compound	space group	system	theory	density of states within about 0.4 eV of the Fermi level [states/eV per atom]	spin polarisation near the Fermi level [%]	largest spin moment on one atom [μB]
Zr2Fe3Ge (zirconium iron germanide)	P63/mmc	FM spin arrangement	DFT (PBE)	0.654	-8.82	1.702